Computed values

gas-phase reaction CH3NHCH2CH2N(CH3)CH3 → CH3N(CH2)CH3 + CH3NHCH2; a collision-limit estimate on CCSD(T)//PBE0-D3(BJ) with Lindemann falloff (remark: not checked against measurements); log10 of the upper limit to the rate constant in s⁻¹ at 300 °C in 100 Pa of N2 -7.1
gas-phase reaction Al(iPr-amd)(CH3)2 → Al(CH3CH(CH3)NC(CH3)NCHCH3)(CH3)2 + CH3, iPr-amd: N,N'-diisopropylacetamidinate; a collision-limit estimate on r2SCAN-D4//PBE0-D3(BJ) with Lindemann falloff (remark: not checked against measurements); log10 of the upper limit to the rate constant in s⁻¹ at 300 °C in 100 Pa of N2 -5.9
gas-phase reaction CHCCCH → CHCCC + H; a collision-limit estimate on ωB97M-V//PBE0-D3(BJ) with Lindemann falloff (remark: not checked against measurements); log10 of the upper limit to the rate constant in s⁻¹ at 300 °C in 100 Pa of N2 -31.8
gas-phase reaction TaI5 → TaI4 + I; a collision-limit estimate on r2SCAN-D4//PBE0-D3(BJ) with Lindemann falloff (remark: not checked against measurements); log10 of the upper limit to the rate constant in s⁻¹ at 300 °C in 100 Pa of N2 -0.6
gas-phase reaction RuH2(PF3)4 → RuH(PF3)4 + H; a collision-limit estimate on ωB97M(2)//PBE0-D3(BJ) with Lindemann falloff (remark: not checked against measurements); log10 of the upper limit to the rate constant in s⁻¹ at 300 °C in 100 Pa of N2 -13.1
gas-phase reaction Ir(acac)3 → Ir(acac)2(CH3) + CH3C(O)CHCO, acac: acetylacetonate; transition-state theory on ωB97M(2)//PBE0-D3(BJ) with Lindemann falloff (remark: the same calculation in ωB97M-V missed its lab check on main-group rates; a bond opens before this saddle, over an unknown barrier); log10 of the upper limit to the rate constant in s⁻¹ at 300 °C in 100 Pa of N2 -19.3
gas-phase reaction MoO2I2 → MoOI2 + O; a collision-limit estimate on ωB97M(2)//PBE0-D3(BJ) with Lindemann falloff (remark: not checked against measurements); log10 of the upper limit to the rate constant in s⁻¹ at 300 °C in 100 Pa of N2 -37.5
gas-phase reaction Al(iPr-amd)I2 → Al(CH3)I2 + CH3CH(CH3)NCNCH(CH3)CH3, iPr-amd: N,N'-diisopropylacetamidinate; transition-state theory on r2SCAN-D4//PBE0-D3(BJ) with Lindemann falloff (remark: the same calculation in ωB97M-V missed its lab check on main-group rates; the saddle lies below the separated products; a bond opens before this saddle, over an unknown barrier); log10 of the upper limit to the rate constant in s⁻¹ at 300 °C in 100 Pa of N2 -8.0